DFT results

ZnInGaO4 [No. 160], H_O, ordered model, (1 Ga + 3 Zn)-coordinated O site, charge +1, no free-carrier scattering, 1e20 defects/cm³ | HSE06 (partly with r2SCAN force constants) + T-matrix and Boltzmann transport (remark: the same calculation in r2SCAN missed its lab check on dopants that give free carriers; the defect's scattering is probably a little low; the real, disordered material conducts heat much less well) | mean phonon-defect scattering rate from the force-constant change alone (0.5 THz): 0.0098 ns⁻¹ | mean phonon-defect scattering rate from the force-constant change alone (1 THz): 0.21 ns⁻¹